We ran r²SCAN on monoclinic HgMoO$_4$ (space group #15) and found that its calculated lowest direct bandgap is 2.83 eV.